## zinc-blende AlAs in F-43m, H on As's site, neutral, H relaxed off the site, like an interstitial beside a vacancy
r2SCAN meta-GGA results
length of each of the 2 shortest H–Al contacts, counting neighbors of H and of its unrelaxed position: 1.82 Å
H–Al stretching force constant for the 2 nearest Al atoms among the neighbors of H and of its initial site: 1.6 eV/Å²
hydrogen–aluminum separation for the 3rd to 4th closest Al atoms in the combined coordination environment of H and its starting site: 3.23 Å
radial force constant for the 3rd to 4th shortest H–Al contacts (counting Al atoms neighbouring H or its unrelaxed site): 0.1 eV/Å²
length of each of the 4 shortest H–As contacts, counting neighbors of H and of its unrelaxed position: 3.24 Å
H–As stretching force constant for the 4 nearest As atoms among the neighbors of H and of its initial site: 0.8 eV/Å²